Relaxed structures from a DFT study of interstitial H in amorphous In-W oxide (In:W = 14:1)

They can include metastable forms and reference structures, such as a clean host or a free molecule. Learned potentials proposed many of the starting structures, and made any amorphous part.

A periodic cell (HIn56O96W4, charge +1), relaxed in r2SCAN:
157
Lattice="12.7187 0 0 0 12.7187 0 0 0 12.7187" pbc="T T T"
O 8.6 5.09 0.018
In 12.025 8.117 0.028
In 5.163 1.396 0.098
In 12.416 11.633 0.061
O 9.279 11.994 0.297
In 7.534 6.904 0.496
O 6.482 12.273 0.628
In 2.385 7.056 0.675
O 5.721 7.9 0.695
In 9.396 9.806 0.672
In 3.285 11.083 0.879
In 7.639 3.455 1.01
O 3.456 0.586 1.118
In 4.496 4.627 1.067
O 3.054 8.983 1.075
O 9.743 1.886 1.174
O 0.064 3.246 1.151
O 10.363 8.021 1.242
O 11.848 0.465 1.318
In 1.874 2.153 1.359
O 6.421 5.271 1.485
O 5.644 2.726 1.64
W 9.883 0.201 1.836
O 0.492 7.238 1.755
O 10.717 5.15 2.036
O 10.673 11.005 1.981
O 2.963 3.719 2.087
O 7.797 10.15 2.079
O 3.668 6.335 2.162
H 0.43 8.106 2.244
O 5.118 10.445 2.256
W 6.546 11.551 2.295
In 4.513 8.28 2.384
O 8.038 7.317 2.527
O 8.225 0.08 2.661
O 2.51 11.358 2.814
In 12.462 4.409 2.939
O 7.891 3.217 3.079
In 10.084 6.904 3.121
O 5.609 0.187 3.166
O 1.509 1.414 3.251
In 3.394 0.383 3.452
In 6.746 5.829 3.49
O 10.428 0.388 3.639
In 6.017 2.384 3.694
O 0.14 9.007 3.674
In 11.184 10.267 3.84
In 12.406 1.025 3.99
O 5.746 7.752 4.008
In 7.639 8.932 3.988
O 11.476 2.963 4.066
In 3.256 4.22 4.148
O 1.366 5.083 4.076
In 0.972 7.134 4.235
O 3.949 2.216 4.292
In 9.509 3.64 4.278
O 2.747 8.464 4.265
O 9.827 8.715 4.255
In 1.639 10.357 4.331
O 7.185 11.08 4.294
O 8.647 5.605 4.435
O 11.694 6.193 4.351
O 5.508 4.459 4.527
O 12.636 11.681 4.519
In 8.809 12.552 4.973
O 3.784 12.316 5.483
O 6.095 1.421 5.561
O 8.96 1.962 5.585
O 10.161 11.034 5.577
In 4.226 8.083 5.659
O 3.571 5.84 5.806
In 5.848 11.8 5.867
O 7.91 8.086 5.969
O 12.434 1.2 6.153
O 5.402 9.785 6.153
O 10.154 4.317 6.305
In 4.085 1.608 6.421
O 2.738 3.347 6.378
O 0.755 6.998 6.387
In 11.698 5.728 6.469
In 8.535 6.022 6.507
O 1.376 10.663 6.45
In 9.769 9.113 6.553
In 12.039 11.734 6.708
O 7.649 12.495 6.671
In 10.687 2.285 6.785
In 5.271 4.928 6.754
In 7.321 2.246 7.022
In 1.984 5.268 7.045
In 1.206 2.182 7.231
O 7.285 4.51 7.154
O 10.209 7.073 7.207
O 5.351 7.191 7.179
O 0.222 4.087 7.282
O 11.66 9.658 7.42
In 3.171 11.261 7.409
In 0.97 8.816 7.452
O 3.105 8.915 7.528
O 10.418 0.264 7.615
In 6.666 8.856 7.551
O 5.279 2.852 7.705
O 2.57 0.701 7.793
O 5.073 11.977 7.944
O 8.39 10.013 7.994
In 8.548 12.21 8.455
O 7.71 6.972 8.558
O 10.612 2.738 8.812
O 2.296 6.318 8.791
In 4.032 7.45 8.83
O 7.894 1.578 8.913
O 12.025 5.906 8.853
O 12.645 11.837 8.897
O 5.307 5.53 9.038
O 0.457 1.95 9.205
In 10.221 6.741 9.42
In 12.232 3.87 9.478
O 0.665 8.889 9.548
In 11.187 0.616 9.609
O 3.262 3.421 9.582
O 6.118 9.314 9.641
In 11.544 10.089 9.638
O 2.817 11.287 9.607
W 7.013 5.68 9.678
In 1.53 0.223 9.815
In 5.331 2.593 9.79
O 8.948 5.145 9.755
O 10.057 8.657 9.927
O 9.938 11.468 9.94
In 5.122 11.605 9.994
In 8.975 3.032 10.158
O 6.953 3.846 10.152
In 0.754 6.747 10.171
In 8.285 9.735 10.153
O 7.289 11.706 10.271
O 1.074 4.663 10.73
O 3.724 8.111 10.73
O 4.909 0.847 10.773
In 2.31 9.643 10.921
O 9.832 1.358 11.118
O 6.702 6.61 11.143
W 2.67 3.813 11.21
O 11.067 3.694 11.344
O 12.532 0.482 11.353
O 11.463 6.605 11.421
In 8.079 0.293 11.649
In 5.512 8.834 11.647
O 4.445 10.656 11.798
O 1.975 2.31 11.9
O 4.473 3.381 11.916
O 1.213 7.885 11.877
O 11.426 9.998 12.017
O 7.976 8.948 12.089
O 7.213 2.07 12.19
O 3.02 5.362 12.253
O 1.599 11.065 12.296
In 11.572 2.059 12.548
In 10.643 5.199 12.704

A periodic cell (HIn56O96W4, charge +1), relaxed in HSE06:
157
Lattice="12.7187 0 0 0 12.7187 0 0 0 12.7187" pbc="T T T"
In 12.015 8.121 0.03
In 5.162 1.426 0.109
O 8.604 5.096 0.07
O 9.273 11.983 0.304
In 7.55 6.911 0.495
O 5.764 7.925 0.635
In 2.371 7.106 0.681
In 9.381 9.807 0.699
O 6.489 12.286 0.654
In 3.293 11.092 0.879
In 7.608 3.475 1.025
O 3.118 8.999 1.048
O 3.47 0.587 1.128
In 4.479 4.649 1.095
O 9.779 1.844 1.174
O 0.075 3.185 1.204
O 11.845 0.4 1.273
O 10.379 8.061 1.267
In 1.903 2.158 1.414
O 6.406 5.29 1.496
O 5.626 2.747 1.655
O 0.499 7.315 1.74
W 9.898 0.174 1.839
O 10.794 5.217 1.989
O 10.635 10.995 2.013
O 2.972 3.734 2.131
O 3.681 6.383 2.118
O 7.783 10.145 2.091
O 5.136 10.455 2.248
H 0.425 8.154 2.268
In 4.586 8.282 2.318
W 6.554 11.557 2.305
O 8.042 7.312 2.532
O 8.245 0.052 2.674
O 2.554 11.328 2.841
In 12.458 4.411 2.936
O 7.888 3.198 3.078
In 10.093 6.907 3.111
O 5.624 0.183 3.18
O 1.509 1.35 3.264
In 3.413 0.355 3.473
In 6.751 5.83 3.492
O 10.441 0.389 3.63
In 6.002 2.396 3.698
O 0.128 9.011 3.685
In 11.175 10.258 3.849
In 12.401 1.032 4.008
O 11.461 2.968 4.036
O 1.364 5.105 4.044
O 5.744 7.762 3.987
In 7.646 8.929 3.995
In 3.235 4.203 4.191
O 3.938 2.201 4.294
In 9.496 3.607 4.292
In 0.95 7.14 4.263
O 2.692 8.458 4.347
O 9.824 8.705 4.265
In 1.621 10.354 4.334
O 7.173 11.064 4.296
O 8.651 5.577 4.42
O 11.684 6.195 4.363
O 5.494 4.473 4.515
O 12.62 11.678 4.539
In 8.802 12.537 4.96
O 3.819 12.313 5.503
O 6.086 1.448 5.567
O 8.957 1.939 5.587
O 10.146 11.025 5.569
In 4.232 8.096 5.653
O 3.569 5.819 5.834
In 5.85 11.771 5.884
O 7.911 8.065 5.97
O 12.409 1.219 6.155
O 5.426 9.761 6.168
O 10.156 4.288 6.305
In 4.081 1.615 6.413
O 2.714 3.344 6.359
O 0.737 6.99 6.408
In 11.691 5.707 6.466
In 8.543 6.007 6.483
O 1.382 10.67 6.452
In 9.765 9.099 6.555
In 12.02 11.728 6.7
O 7.639 12.473 6.651
In 10.652 2.258 6.809
In 5.275 4.936 6.75
In 7.301 2.261 7.009
O 7.279 4.5 7.099
In 1.98 5.275 7.062
In 1.189 2.195 7.205
O 10.206 7.045 7.199
O 5.334 7.193 7.184
O 0.232 4.109 7.285
In 0.975 8.822 7.434
O 11.66 9.653 7.393
In 3.165 11.264 7.416
O 3.098 8.921 7.531
O 10.414 0.247 7.616
In 6.678 8.832 7.562
O 5.253 2.865 7.708
O 2.557 0.709 7.751
O 8.39 10.002 7.981
O 5.061 11.935 7.969
In 8.537 12.201 8.436
O 7.719 6.919 8.543
O 7.954 1.578 8.839
O 10.644 2.718 8.824
O 2.288 6.319 8.803
In 4.01 7.45 8.813
O 12.01 5.884 8.883
O 12.615 11.836 8.879
O 5.323 5.526 9.043
O 0.492 1.971 9.183
In 10.209 6.721 9.413
In 12.244 3.858 9.493
O 0.658 8.891 9.524
In 11.156 0.591 9.614
O 3.242 3.453 9.63
In 11.533 10.069 9.606
O 2.786 11.317 9.609
In 1.501 0.229 9.74
W 7.024 5.658 9.675
O 6.194 9.278 9.653
In 5.268 2.66 9.794
O 8.955 5.118 9.773
O 10.053 8.642 9.87
O 9.934 11.442 9.911
In 5.127 11.67 10.014
In 8.974 3.002 10.113
O 6.958 3.816 10.118
In 0.734 6.754 10.166
In 8.306 9.745 10.155
O 7.297 11.733 10.272
O 1.066 4.678 10.742
O 3.729 8.17 10.685
O 4.931 0.903 10.778
In 2.288 9.657 10.893
O 9.803 1.349 11.099
O 6.742 6.569 11.136
O 12.531 0.496 11.315
W 2.648 3.847 11.254
O 11.104 3.665 11.369
O 11.442 6.617 11.432
In 5.505 8.868 11.614
In 8.069 0.299 11.68
O 4.473 10.694 11.782
O 4.459 3.421 11.943
O 1.206 7.888 11.858
O 1.97 2.365 11.964
O 11.448 9.992 11.992
O 8.033 8.942 12.082
O 7.211 2.067 12.238
O 2.982 5.38 12.287
O 1.611 11.033 12.313
In 11.598 2.044 12.571
In 10.634 5.187 12.675
In 12.432 11.63 12.704

A periodic cell (HIn56O96W4, charge -1), relaxed in r2SCAN:
157
Lattice="12.7187 0 0 0 12.7187 0 0 0 12.7187" pbc="T T T"
In 12.399 11.579 0.049
In 5.19 1.408 0.102
In 10.895 5.169 0.145
In 12.041 7.98 0.09
O 9.32 11.968 0.338
In 7.64 6.908 0.432
O 6.527 12.309 0.643
O 5.807 7.898 0.703
In 9.481 9.785 0.756
In 2.1 6.821 0.904
O 3.091 8.828 0.939
In 3.289 10.992 0.917
In 7.763 3.499 0.999
In 4.566 4.617 0.983
O 3.478 0.557 1.102
O 0 6.009 1.065
O 9.743 1.87 1.169
O 0.002 3.107 1.178
O 11.844 0.414 1.287
In 1.859 2.113 1.326
O 6.496 5.277 1.41
O 10.552 8.109 1.472
O 5.69 2.753 1.607
W 9.932 0.206 1.877
O 2.96 3.716 1.946
O 7.808 10.163 2.086
O 10.684 11.01 2.085
O 3.714 6.22 2.233
O 5.129 10.447 2.218
O 10.409 4.917 2.28
H 1.136 7.697 2.348
In 4.479 8.226 2.337
W 6.56 11.552 2.304
O 8.067 7.354 2.491
O 8.258 0.057 2.708
In 12.481 4.544 2.82
O 2.547 11.338 2.848
O 7.916 3.217 3.068
O 5.62 0.209 3.154
O 1.548 1.364 3.214
In 10.052 6.892 3.185
In 3.434 0.411 3.421
In 6.758 5.87 3.426
O 10.463 0.498 3.65
In 6.039 2.427 3.668
In 11.202 10.275 3.939
In 12.454 1.133 4.037
In 3.314 4.37 3.959
O 5.759 7.775 3.967
In 7.634 8.949 4.007
O 11.609 3.059 4.115
In 9.609 3.741 4.137
O 1.395 5.129 4.067
O 3.947 2.305 4.234
In 0.98 7.236 4.153
O 2.842 8.582 4.208
O 11.719 6.245 4.306
O 9.789 8.743 4.31
O 7.15 11.094 4.301
In 1.673 10.457 4.442
O 5.526 4.506 4.472
O 8.583 5.651 4.467
O 0.089 9.099 4.481
O 12.643 11.789 4.53
In 8.81 12.631 4.971
O 6.101 1.477 5.538
O 3.799 12.383 5.505
O 8.984 2.035 5.558
In 4.25 8.133 5.624
O 10.129 11.101 5.597
O 3.591 5.858 5.779
In 5.853 11.826 5.901
O 7.876 8.128 6.009
O 12.456 1.248 6.207
O 5.411 9.817 6.182
O 10.15 4.39 6.25
In 4.08 1.681 6.364
O 2.737 3.348 6.432
In 11.698 5.785 6.437
O 0.773 6.99 6.353
In 8.527 6.053 6.523
O 1.386 10.806 6.542
In 9.738 9.153 6.596
In 5.259 4.935 6.719
In 12.03 11.8 6.713
O 7.644 12.568 6.678
In 10.709 2.382 6.755
In 1.949 5.266 6.945
In 7.348 2.276 7.011
O 7.262 4.55 7.187
O 10.203 7.109 7.205
O 5.337 7.227 7.163
In 1.226 2.204 7.306
O 0.183 4.081 7.271
In 0.902 8.862 7.347
O 11.636 9.729 7.425
O 3.044 8.913 7.452
In 3.177 11.307 7.492
O 10.405 0.319 7.611
In 6.643 8.882 7.608
O 5.29 2.852 7.697
O 2.612 0.737 7.876
O 8.338 10.084 8.012
O 5.105 11.913 8.008
In 8.547 12.243 8.473
O 7.677 7.006 8.56
In 3.925 7.41 8.724
O 10.584 2.777 8.802
O 12.007 5.924 8.834
O 2.237 6.246 8.76
O 7.889 1.605 8.921
O 12.646 11.865 8.906
O 5.271 5.537 8.998
O 0.432 1.969 9.255
In 12.202 3.905 9.478
In 10.204 6.742 9.47
O 0.665 8.888 9.512
In 11.199 0.646 9.585
O 3.257 3.45 9.585
W 6.979 5.676 9.637
In 11.552 10.1 9.638
O 8.906 5.14 9.676
O 6.16 9.33 9.742
O 2.809 11.281 9.676
In 5.313 2.583 9.78
O 10.026 8.706 9.763
In 1.531 0.23 9.852
O 9.961 11.496 9.951
O 6.924 3.854 10.143
In 5.153 11.566 10.066
In 8.964 3.056 10.198
In 0.721 6.771 10.166
In 8.296 9.752 10.212
O 7.323 11.725 10.326
O 3.668 8.111 10.602
O 1.059 4.68 10.74
O 4.946 0.834 10.79
In 2.26 9.599 10.968
O 9.863 1.362 11.115
O 6.677 6.583 11.126
W 2.656 3.849 11.208
O 12.552 0.438 11.355
O 11.083 3.708 11.361
O 11.34 6.652 11.351
In 8.126 0.296 11.712
In 5.371 8.714 11.651
O 4.448 10.611 11.836
O 1.985 2.323 11.877
O 4.494 3.376 11.873
O 1.208 7.849 11.928
O 8.202 8.841 12.129
O 11.43 9.916 12.055
O 7.289 2.112 12.179
O 3.045 5.387 12.247
O 1.596 11.021 12.357
In 11.559 2.019 12.513
O 8.78 5.122 12.713

A periodic cell (HIn56O96W4, charge -1), relaxed in HSE06:
157
Lattice="12.7187 0 0 0 12.7187 0 0 0 12.7187" pbc="T T T"
O 8.771 5.139 0.038
In 5.193 1.431 0.115
In 10.879 5.17 0.143
In 12.024 7.974 0.089
O 9.309 11.964 0.341
In 7.645 6.924 0.44
O 5.845 7.947 0.653
O 6.533 12.32 0.665
In 9.483 9.785 0.771
In 2.092 6.87 0.909
O 3.124 8.864 0.925
In 3.289 11.008 0.912
In 7.728 3.526 1.007
In 4.54 4.629 1.031
O 12.705 6.006 1.049
O 3.492 0.565 1.115
O 11.835 0.364 1.24
O 9.771 1.835 1.165
O 0.018 3.067 1.22
In 1.887 2.128 1.385
O 6.474 5.3 1.426
O 10.56 8.121 1.487
O 5.675 2.771 1.626
W 9.939 0.186 1.875
O 2.973 3.723 2.028
O 7.805 10.165 2.09
O 10.651 11.009 2.106
O 3.718 6.281 2.161
O 5.143 10.46 2.204
O 10.419 4.931 2.283
H 1.14 7.702 2.339
In 4.531 8.231 2.281
W 6.569 11.552 2.308
O 8.063 7.352 2.504
O 8.274 0.038 2.722
In 12.481 4.555 2.807
O 2.581 11.315 2.868
O 7.917 3.212 3.062
O 5.64 0.201 3.169
O 1.554 1.31 3.234
In 10.055 6.896 3.185
In 3.455 0.376 3.439
In 6.752 5.869 3.437
O 10.477 0.497 3.633
In 6.036 2.434 3.674
In 11.182 10.276 3.942
In 12.452 1.138 4.045
O 1.395 5.143 4.045
O 5.749 7.785 3.951
In 7.635 8.943 4.015
O 11.611 3.061 4.081
In 9.617 3.732 4.119
In 3.272 4.29 4.064
O 3.952 2.261 4.249
In 0.985 7.235 4.161
O 11.719 6.254 4.311
O 2.801 8.566 4.28
O 9.779 8.738 4.322
O 7.136 11.07 4.297
O 0.075 9.1 4.372
In 1.647 10.441 4.425
O 5.502 4.51 4.466
O 8.58 5.634 4.458
O 12.626 11.789 4.557
In 8.808 12.625 4.96
O 6.102 1.506 5.546
O 3.838 12.372 5.525
O 8.983 2.018 5.551
In 4.26 8.143 5.628
O 10.114 11.096 5.592
O 3.593 5.835 5.823
In 5.858 11.792 5.911
O 7.878 8.104 6.014
O 12.43 1.271 6.204
O 10.166 4.369 6.235
O 5.434 9.793 6.208
In 4.083 1.674 6.37
O 2.716 3.348 6.379
In 11.701 5.774 6.422
O 0.763 6.997 6.364
In 8.541 6.033 6.505
O 1.395 10.785 6.526
In 9.736 9.133 6.593
In 5.27 4.941 6.729
In 12.017 11.794 6.7
O 7.637 12.541 6.657
In 10.674 2.36 6.764
In 7.336 2.288 6.997
In 1.953 5.284 6.981
O 7.264 4.536 7.14
O 10.204 7.08 7.199
O 5.324 7.229 7.177
In 1.209 2.224 7.27
O 0.208 4.116 7.281
In 0.92 8.861 7.354
O 11.642 9.716 7.392
O 3.048 8.923 7.474
In 3.17 11.305 7.488
O 10.404 0.308 7.609
In 6.662 8.856 7.622
O 5.266 2.863 7.705
O 2.59 0.746 7.824
O 8.346 10.071 8.005
O 5.087 11.89 8.026
In 8.544 12.232 8.451
O 7.682 6.963 8.556
In 3.922 7.422 8.728
O 10.613 2.772 8.803
O 2.235 6.274 8.778
O 7.946 1.602 8.854
O 12.001 5.912 8.867
O 12.618 11.862 8.876
O 5.291 5.534 9.01
O 0.453 1.981 9.224
In 12.212 3.899 9.493
In 10.201 6.726 9.475
O 0.65 8.892 9.507
In 11.177 0.633 9.581
O 3.244 3.465 9.628
W 6.992 5.661 9.645
In 11.535 10.083 9.593
O 8.913 5.121 9.692
O 10.021 8.69 9.729
O 2.772 11.307 9.665
In 1.5 0.232 9.776
In 5.261 2.641 9.791
O 6.214 9.308 9.754
O 9.963 11.476 9.924
In 8.965 3.031 10.147
O 6.933 3.827 10.115
In 5.166 11.625 10.074
In 0.706 6.775 10.174
In 8.315 9.76 10.218
O 7.338 11.746 10.325
O 3.67 8.165 10.584
O 1.06 4.689 10.736
O 4.974 0.882 10.794
In 2.239 9.618 10.946
O 9.843 1.364 11.094
O 6.709 6.549 11.127
W 2.638 3.87 11.247
O 12.548 0.451 11.313
O 11.116 3.693 11.39
O 11.313 6.655 11.364
In 5.36 8.766 11.63
In 8.122 0.309 11.732
O 4.464 10.659 11.813
O 1.974 2.374 11.944
O 4.478 3.406 11.907
O 1.193 7.86 11.922
O 8.259 8.835 12.125
O 11.436 9.91 12.056
O 7.282 2.108 12.225
O 3.006 5.386 12.278
O 1.602 11.008 12.36
In 11.581 2.012 12.529
In 12.408 11.58 12.696

A periodic cell (HIn56O96W4, charge -1), relaxed in r2SCAN:
157
Lattice="12.7187 0 0 0 12.7187 0 0 0 12.7187" pbc="T T T"
In 5.161 1.363 0.079
In 10.591 5.243 0.07
O 11.428 9.845 0.217
O 9.281 11.915 0.302
In 12.123 7.926 0.37
In 7.571 6.9 0.519
O 6.454 12.256 0.624
In 2.352 6.895 0.746
O 5.705 7.843 0.698
In 9.404 9.681 0.825
In 3.324 11.009 0.924
In 7.698 3.396 1.008
In 4.565 4.592 1.023
O 3.469 0.579 1.11
O 9.665 1.87 1.111
O 0.042 3.155 1.132
O 3.014 8.864 1.111
O 10.19 7.652 1.205
O 11.736 0.304 1.252
In 1.879 2.112 1.278
O 6.469 5.242 1.495
O 5.677 2.696 1.623
O 0.499 6.632 1.777
W 9.829 0.164 1.86
O 2.931 3.728 1.964
O 10.536 4.942 2.139
O 7.702 10.107 2.104
O 3.727 6.225 2.272
O 5.093 10.434 2.263
O 10.222 11.033 2.336
W 6.53 11.559 2.3
In 4.501 8.24 2.395
O 8.122 0.161 2.601
O 7.956 7.349 2.585
In 12.519 4.51 2.822
O 2.55 11.36 2.839
O 7.904 3.208 3.082
O 5.548 0.169 3.174
O 1.491 1.371 3.17
In 9.986 6.846 3.181
In 3.382 0.42 3.441
In 6.721 5.835 3.498
O 10.371 0.564 3.64
In 6.024 2.385 3.67
O 0.104 9.063 3.669
In 11.172 10.252 3.939
In 12.392 1.103 3.968
In 3.314 4.368 3.983
In 0.915 7.171 3.973
O 5.722 7.75 4.03
O 11.578 3.059 4.064
In 7.583 8.965 4.068
O 3.923 2.298 4.237
In 9.589 3.682 4.162
O 1.375 5.089 4.151
O 2.748 8.474 4.21
O 11.662 6.213 4.302
O 9.79 8.704 4.306
In 1.621 10.362 4.301
O 7.227 11.161 4.303
O 5.525 4.454 4.526
O 8.608 5.599 4.463
O 12.606 11.745 4.501
In 8.822 12.613 4.997
O 6.095 1.442 5.528
O 3.793 12.387 5.509
O 8.974 2.037 5.572
In 4.224 8.12 5.636
O 10.144 11.082 5.632
O 3.622 5.877 5.762
In 5.846 11.827 5.879
O 7.911 8.085 6.02
O 5.533 9.773 6.037
O 12.437 1.273 6.138
O 0.743 7.046 6.241
O 10.152 4.383 6.265
In 4.077 1.694 6.363
O 2.751 3.383 6.416
In 11.703 5.787 6.419
O 1.391 10.689 6.404
In 8.56 6.032 6.542
In 9.759 9.125 6.592
In 12.04 11.826 6.654
O 7.637 12.566 6.699
In 10.709 2.392 6.773
In 5.26 4.95 6.766
In 1.941 5.315 6.868
In 7.346 2.289 6.973
In 1.209 2.245 7.237
O 0.184 4.136 7.236
O 7.28 4.554 7.191
O 5.347 7.231 7.18
O 10.231 7.099 7.256
In 1.013 8.798 7.349
O 3.146 8.956 7.445
O 11.695 9.692 7.358
In 3.124 11.342 7.427
O 10.358 0.371 7.589
In 6.656 8.886 7.587
O 5.312 2.863 7.671
O 2.597 0.762 7.804
O 8.395 10.037 8.028
O 5.087 11.849 7.964
In 8.543 12.245 8.477
O 7.702 7.038 8.586
O 2.275 6.287 8.682
O 12.684 12.012 8.704
O 10.605 2.807 8.819
In 3.97 7.448 8.773
O 7.756 1.66 8.948
O 12.055 5.931 8.907
O 5.315 5.572 9.032
O 0.479 2.044 9.203
O 0.768 8.787 9.429
In 12.242 3.921 9.536
In 10.288 6.79 9.526
In 11.642 10.144 9.48
In 11.204 0.67 9.557
O 3.401 3.407 9.573
O 2.78 11.314 9.62
In 5.561 2.45 9.725
O 8.958 5.213 9.737
W 7.01 5.729 9.683
O 6.157 9.346 9.689
In 1.546 0.298 9.807
O 10.003 11.505 9.889
O 10.151 8.737 9.958
In 5.139 11.527 10.024
In 8.992 3.101 10.201
O 6.969 3.908 10.198
In 0.819 6.752 10.2
In 8.34 9.754 10.207
O 7.333 11.718 10.282
O 3.676 8.163 10.649
O 4.926 0.799 10.746
O 1.169 4.668 10.739
In 2.209 9.656 10.927
H 12.609 10.608 10.903
O 9.823 1.363 11.072
W 2.78 3.79 11.171
O 6.681 6.651 11.152
O 12.541 0.553 11.311
O 11.029 3.726 11.383
O 11.489 6.608 11.511
In 5.466 8.756 11.639
In 8.119 0.274 11.698
O 2.049 2.273 11.811
O 4.486 10.612 11.836
O 4.52 3.335 11.943
O 1.211 7.88 11.943
O 7.2 2.048 12.144
O 8.03 8.91 12.127
O 3.164 5.388 12.192
O 1.706 11.115 12.352
In 11.488 2.033 12.564
In 12.435 11.574 12.582
O 8.562 5.047 12.672

A periodic cell (HIn56O96W4, charge -1), relaxed in HSE06:
157
Lattice="12.7187 0 0 0 12.7187 0 0 0 12.7187" pbc="T T T"
O 8.556 5.096 0.013
In 10.587 5.202 0.033
In 5.168 1.408 0.106
O 9.248 11.943 0.329
In 12.093 7.946 0.351
In 7.57 6.941 0.519
In 2.33 6.984 0.749
O 5.748 7.918 0.653
O 6.489 12.299 0.664
In 9.435 9.713 0.795
In 3.333 11.037 0.905
In 7.638 3.466 1.022
O 3.491 0.589 1.133
O 9.734 1.831 1.138
In 4.519 4.625 1.082
O 3.073 8.915 1.073
O 11.768 0.276 1.194
O 0.057 3.122 1.186
O 10.237 7.775 1.297
In 1.907 2.129 1.376
O 6.431 5.284 1.506
O 5.644 2.738 1.653
O 0.504 6.73 1.776
W 9.884 0.152 1.854
O 2.945 3.739 2.071
O 10.584 4.999 2.09
O 7.742 10.125 2.095
O 3.724 6.313 2.187
O 5.127 10.455 2.239
O 10.36 11.012 2.259
W 6.564 11.553 2.307
In 4.545 8.262 2.352
O 7.957 7.336 2.593
O 8.201 0.088 2.694
In 12.501 4.513 2.827
O 2.589 11.327 2.852
O 7.902 3.195 3.07
O 5.61 0.171 3.196
O 1.514 1.316 3.221
In 9.996 6.847 3.178
In 3.429 0.367 3.457
In 6.708 5.84 3.507
O 10.425 0.526 3.626
In 6.021 2.391 3.686
O 0.096 9.065 3.748
In 11.162 10.251 3.942
In 12.404 1.113 3.997
O 11.55 3.056 4.031
In 0.916 7.171 3.975
O 5.716 7.766 4.02
In 3.256 4.257 4.12
O 1.363 5.098 4.112
In 7.605 8.941 4.057
In 9.567 3.647 4.185
O 2.728 8.467 4.246
O 3.935 2.232 4.26
O 11.658 6.207 4.302
O 9.788 8.696 4.327
In 1.618 10.361 4.306
O 7.178 11.075 4.304
O 8.609 5.573 4.447
O 5.496 4.46 4.522
O 12.603 11.744 4.534
In 8.799 12.597 4.948
O 3.841 12.348 5.515
O 6.093 1.48 5.559
O 8.959 2.008 5.561
In 4.217 8.109 5.643
O 10.115 11.073 5.602
O 3.612 5.858 5.806
In 5.853 11.771 5.893
O 7.901 8.056 6.021
O 12.409 1.302 6.144
O 5.483 9.749 6.135
O 2.736 3.384 6.347
O 10.154 4.343 6.273
O 0.735 7.021 6.264
In 4.085 1.666 6.376
In 11.702 5.753 6.39
O 1.414 10.681 6.404
In 8.568 6.012 6.517
In 9.75 9.107 6.587
In 12.005 11.822 6.636
O 7.631 12.511 6.65
In 10.656 2.341 6.79
In 5.266 4.955 6.773
In 1.948 5.332 6.93
In 7.323 2.301 6.986
O 7.276 4.536 7.136
In 1.2 2.263 7.199
O 0.211 4.165 7.238
O 10.234 7.062 7.232
O 5.325 7.215 7.207
In 0.989 8.803 7.312
O 11.681 9.698 7.335
O 3.111 8.916 7.449
In 3.141 11.314 7.42
O 10.348 0.332 7.576
In 6.665 8.842 7.606
O 2.581 0.759 7.728
O 5.273 2.878 7.699
O 8.386 10.02 8.011
O 5.069 11.865 7.991
In 8.529 12.228 8.44
O 7.715 6.973 8.581
O 2.284 6.258 8.749
O 12.64 12.034 8.656
O 10.664 2.75 8.829
In 3.945 7.453 8.781
O 7.906 1.629 8.853
O 12.033 5.894 8.945
O 5.332 5.544 9.05
O 0.584 2.093 9.19
O 0.737 8.762 9.388
In 12.257 3.894 9.541
In 10.264 6.757 9.507
In 11.626 10.115 9.467
In 11.15 0.619 9.563
O 3.326 3.449 9.633
O 2.747 11.336 9.603
In 1.499 0.283 9.705
W 7.023 5.692 9.689
O 6.215 9.319 9.705
In 5.362 2.609 9.778
O 8.963 5.161 9.757
O 10.134 8.708 9.867
O 9.995 11.465 9.864
In 5.157 11.614 10.035
In 8.991 3.04 10.132
O 6.976 3.851 10.147
In 0.776 6.759 10.197
In 8.354 9.758 10.201
O 7.347 11.744 10.279
O 3.666 8.248 10.62
O 4.968 0.873 10.764
O 1.12 4.691 10.783
H 0.011 10.674 10.769
In 2.14 9.675 10.876
O 9.8 1.348 11.073
O 6.71 6.598 11.149
W 2.712 3.842 11.238
O 12.532 0.551 11.257
O 11.063 3.686 11.395
O 11.437 6.619 11.529
In 5.439 8.825 11.619
In 8.089 0.298 11.719
O 4.542 10.702 11.826
O 2.024 2.358 11.934
O 1.185 7.895 11.917
O 4.499 3.39 11.96
O 8.098 8.901 12.112
O 7.21 2.069 12.223
O 3.095 5.4 12.244
O 1.702 11.079 12.363
In 12.444 11.565 12.526
In 11.54 2.018 12.567
O 11.39 9.845 12.688
